Crystal	Space group	Case	Method	Remark	Result
F adsorbed on clean Rh(111), coverage 12.1 nm⁻²	-	0.75 nm² cell	r2SCAN+rVV10	a rebuilt layer, which a real surface needn't reach; from a provisional projection; r2SCAN+rVV10's magnetism here may be an artefact	average back-bond ICOHP to Rh before surface modification (bonds that stay intact, surface Rh that receives 1 added F) -1.27 eV; average back-bond ICOHP to Rh after surface modification (unbroken bonds, surface Rh with 1 added F) -1.23 eV
2H-WS2	-	(Mo_W + H_i) complex, 2H polytype, at the measured lattice, charge +1, atom: Mo with 6 S at 2.40 Å, part of the defect	r2SCAN meta-GGA	-	ground-state q_Bader(Mo) 1.22 e
amorphous multicomponent oxide with In, Ga and Zn cations in a mole ratio of 1:3:6	-	13 non-hydroxyl O atoms (those within 4 Å of the defect) at interstitial H (charge +1; as a hydroxyl; nearest metals Zn at 2.3 Å, Zn at 2.4 Å, Zn at 2.5 Å, Ga at 2.8 Å and Zn at 2.8 Å)	r2SCAN meta-GGA	not checked against measurements; a learned potential made the glass; without the cell's charged background, about 0.2 eV higher per unit of positive charge	average initial-state O 1s BE shift vs. the same atoms in the defect-free cell 0.16 eV
initially bare tetragonal SrTiO3(001), TiO2-ended, after replacing 5.0 O per nm² by S	-	1.21 nm² cell	r2SCAN+rVV10	a rebuilt layer, which a real surface needn't reach	mean Bader charge before the modification, lifted surface Sr bonded to 4 S of the added atoms 1.62 e; average Bader charge after modification on lifted surface Sr bonded to 4 added S 1.58 e; average length on the unmodified surface of the back bonds to O that stay intact, for surface Sr later lifted and bonded to 4 added S 2.628 Å; avg. Sr–O backbond length, post-modification (intact bonds only, raised surface Sr with 4 added S attached) 2.991 Å
H2(ad) → 2 H(ad) on the Me-amd-precovered Ru(10-15) surface, 2.4 Me-amd per nm²	-	1.69 nm² cell, Me-amd: N,N'-dimethylacetamidinate	harmonic transition-state theory on optB88-vdW//rev-vdW-DF2	the same calculation in rev-vdW-DF2 missed its lab check on clean surfaces' barriers	base-10 logarithm of the per-site reverse rate constant in s⁻¹ at 300 °C and unit coverages 4.1
HfSiO4	I41/amd, no. 141	vanadium-for-hafnium substitution, charge -1, spin 1, about Cs symmetry, nucleus: O with 1 Si at 1.62 Å, 1 V at 2.16 Å and 1 Hf at 2.21 Å, 2.16 Å from the atom with the most spin	HSE06 hybrid DFT	-	¹⁷O isotropic hyperfine coupling constant 1.24 MHz; anisotropic part b of the ¹⁷O hyperfine interaction (A∥ = a_iso + 2b) 0.53 MHz; nuclear quadrupole coupling constant of ¹⁷O 3.21 MHz; asymmetry of the EFG tensor 0.85; integrated spin magnetization in the atom's Voronoi volume 0.017 electrons; site-projected net spin of p character (PAW sphere) 0.002 electrons
a-HfO2 terminated by OH at an areal density of 6.7 nm⁻²	-	band of the bend of OH bonded to two Hf (the 3rd highest in wavenumber of 6 such; 3 modes per cell), 1.2 nm² cell	r2SCAN+rVV10	such values missed their lab check in r2SCAN+rVV10; one small patch, and a learned potential made the glass	intensity-weighted band centre (harmonic) 801 cm⁻¹; harmonic frequency ω of the deuterated analog (D for H) 604 cm⁻¹
vacant O site near the boundary between non-crystalline La2O3 and non-crystalline HfO2	-	0.4 Å into the amorphous La2O3 from interface 2, at a site bonded to 1 Hf + 3 La	HISS	one site in one model; the defect moves or rebonds away from this site; a lower structure may be missing; the same calculation in HSE06 missed its lab check	thermodynamic transition level ε(+2/+1) relative to the valence band maximum of amorphous La2O3 3.79 eV
ZB GaAs	-	Ta_i defect, charge +1, spin 1, about C3v symmetry, nucleus: Ga with 4 As at 2.44 to 2.45 Å, 4.7 Å from the atom with the most spin, mean of 6 alike	PBEsol on HSE06 geometries	the isotropic part lacks core polarization	⁶⁹Ga isotropic hyperfine coupling 24.8 MHz; b(⁶⁹Ga) (axial hf term, A∥ = a + 2b) 0.99 MHz
amorphous multicomponent oxide with In, Ga and Zn cations in a mole ratio of 2:1:3	-	Ga atom (bonded to 4 O; 3.85 Å from the defect) at an O vacancy (charge 0; the missing O was bonded to 2 In and 1 Zn; nearest metals In at 2.0 Å, Zn at 2.3 Å, In at 2.6 Å, Zn at 2.6 Å and In at 3.0 Å)	r2SCAN meta-GGA	not checked against measurements; a learned potential made the glass; it may ionize in a larger cell; with the core hole its sign may differ	initial-state chemical shift of the Ga 1s binding energy from its mean in the defect-free film -0.06 eV; change in the atom's initial-state Ga 1s binding energy on introducing the defect -0.10 eV
amorphous oxide of In and Ga in the atomic ratio 1:1	-	O atom (bonded to 2 In and 1 Ga; 2.82 Å from the defect) at an O vacancy holding one H (charge -1; as H on metal; the missing O was bonded to 3 In and 1 Ga; nearest metals Ga at 1.7 Å, In at 2.0 Å, In at 2.4 Å, In at 2.7 Å and In at 2.9 Å)	r2SCAN meta-GGA	such values missed their lab check; a learned potential made the glass; the structure isn't a minimum in HSE06; it may ionize in a larger cell; metals trap two of the electrons, and in HSE06 such forms are almost never as stable as charge +1	oxygen-17 quadrupolar coupling C_Q 5.03 MHz; asymmetry η_Q of the quadrupole coupling tensor 0.82
wurtzite ZnO	P63mc	As on Zn's site, net spin 1 μB at charge +2 and 0 μB at charge +1	r2SCAN meta-GGA	one charge is never the lowest (negative U); this method missed its lab check	charge-state transition level (2+/+) referenced to the VBM 0.31 eV; charge-state transition level (2+/+) under the CBM 0.95 eV
c-Si	-	Si_i defect, net spin 0 μB at charge +2 and 1 μB at charge +1	HISS + one-dimensional multiphonon theory with HSE06 coupling	one charge is never the lowest (negative U); such values missed their lab check badly, and real capture can be far faster	σ_p (direct multiphonon, 300 K, q = +1) 1.4e-18 cm²
reaction Mo(CH2CHCH2)Cp(CO)2* → Mo(CH2CCH2)Cp(CO)2* + H* on Mo(321) precovered with 10.8 NH per nm²	-	1.67 nm² cell	rev-vdW-DF2	-	d_TS(C-H), breaking bond 1.62 Å; absolute value of the transition-state imaginary frequency, frozen slab 1017 cm⁻¹; net Bader charge of the adsorbate at the transition state -0.47 e; ZPE correction to E_a,fwd -0.17 eV
gaseous NiCl2(NMe3)	-	name: dichloro(trimethylamine)nickel	G0W0@ωB97X-D3(BJ)//ωB97X-D3(BJ)	not checked against measurements	negative of the energy of occupied level 19 relative to vacuum, counted from the highest, degenerate levels grouped 14.1 eV; negative of the energy of occupied level 20 relative to vacuum, counted from the highest, degenerate levels grouped 14.4 eV; negative of the energy of occupied level 21 relative to vacuum, counted from the highest, degenerate levels grouped 14.7 eV; negative of the energy of occupied level 22 relative to vacuum, counted from the highest, degenerate levels grouped 14.7 eV; negative of the energy of occupied level 23 relative to vacuum, counted from the highest, degenerate levels grouped 15.0 eV; negative of the energy of occupied level 24 relative to vacuum, counted from the highest, degenerate levels grouped 15.2 eV
amorphous oxide of In and Ga in the atomic ratio 1:5	-	O atom (bonded to 1 In and 2 Ga; 2.43 Å from the defect) at an O vacancy with two H 3.9 and 4.1 Å away (charge 0; as two H on metals; the missing O was bonded to 3 Ga; the metals nearest to the vacant site are Ga at 2.1 Å, Ga at 2.1 Å, Ga at 2.8 Å, Ga at 2.9 Å and Ga at 2.9 Å)	r2SCAN meta-GGA	not checked against measurements; a learned potential made the glass; includes a lasting rearrangement of the glass; with the core hole its sign may differ	initial-state chemical shift of the O 1s binding energy from its mean in the defect-free film -0.33 eV; change in the atom's initial-state O 1s binding energy on introducing the defect -0.51 eV
the reaction Co(acac)3* → Co(acac)2* + acac* on Co/Si-terminated CoSi(100) precovered with 14.1 Si per nm²	-	1.56 nm² cell, acac: acetylacetonate	RPBE//rev-vdW-DF2	the surface itself rearranges; the reactant is unbound in this method, so this means little; the top lies below the separated reactants or products	E_a from the adsorbed reactant -0.46 eV
Ir	Fm-3m, no. 225	randomly distributed substitutional Ag on Ir sites, 5.8 per 100 lattice sites	GGA-PBEsol	-	RMS atomic displacement from lattice sites 0.03 Å; largest principal strain against the perfect crystal at equal volume, in any cell, uncertain by up to 2 points 0.0 %
TiO2	P42/mnm, no. 136	rutile-type structure, in shear on (110) along [001], other stresses relaxed	RPBE	the same calculation in r2SCAN missed its lab check; in r2SCAN an instability sets in before the peak	ideal shear strength τ_max (first peak of true stress vs. strain) 19.2 GPa
the reaction CH2CNH* → CH2CN* + H* on Co/Si-terminated CoSi2(110)	-	-	harmonic transition-state theory on r2SCAN+rVV10//rev-vdW-DF2	the same calculation in rev-vdW-DF2 missed its lab check on barriers	log10 of the forward rate coefficient in s⁻¹ at 200 °C 0.9; log10 of the forward rate coefficient in s⁻¹ at 300 °C 3.1; log10 of the forward rate coefficient in s⁻¹ at 400 °C 4.6; base-10 logarithm of the per-site reverse rate constant in s⁻¹ at 300 °C and unit coverages 7.5; reactive sticking coefficient at 300 °C (log10) 0.0
HfZrO4	Pc	C on O's site next to Ga on Hf's site, polar orthorhombic phase, Hf and Zr in alternate (001) planes, charge +1, on the O site with 2 Hf at 2.12 to 2.24 Å and 2 Zr at 2.15 to 2.26 Å, atom: Zr with 6 O at 2.03 to 2.27 Å and 1 C at 2.36 Å, 2.3 Å from the defect	PBEsol ΔSCF on r2SCAN geometries	such values missed their lab check, which had only other elements	Zr 3d BE shift vs. pristine crystal -0.54 eV
β-Ga2O3	C2/m	interstitial H next to interstitial O, net spin 1 μB at charge 0 and 0 μB at charge -1, in a metastable form at charge -1	r2SCAN meta-GGA	one charge is never the lowest (negative U); the carrier changes its orbital on the way; such barriers missed their lab check, and real ones can be far lower	classical electron capture barrier at charge 0 from the configuration coordinate diagram 0.05 eV; ΔE_b for e⁻ capture (Marcus), initial charge state 0 0.01 eV
reaction Zn(C2H5)2(g) + 1/2 [NiCl2]2(g) → Ni(s) + ZnCl2(g) + C2H4(g) + C2H6(g)	-	-	RPBE//rev-vdW-DF2	this method missed its lab check, putting depositions too far uphill	electronic contribution to the reaction energy -2.21 eV; reaction Gibbs energy at 200 °C with all gaseous species at partial pressures of 1 bar -2.97 eV; reaction Gibbs energy at 300 °C with all gaseous species at partial pressures of 1 bar -3.12 eV; reaction Gibbs energy at 400 °C with all gaseous species at partial pressures of 1 bar -3.26 eV
Al(Me-amd)I2* on Al-terminated NiAl(100)	-	Me-amd: N,N'-dimethylacetamidinate	optB88-vdW//rev-vdW-DF2	the same calculation in rev-vdW-DF2 missed its lab check on binding energies; a bond is so stretched that an adsorbate may be little more than its pieces	adsorption free energy in the harmonic approximation at 200 °C and 10 Pa -2.13 eV; adsorption free energy in the harmonic approximation at 300 °C and 10 Pa -1.78 eV; adsorption free energy in the harmonic approximation at 400 °C and 10 Pa -1.43 eV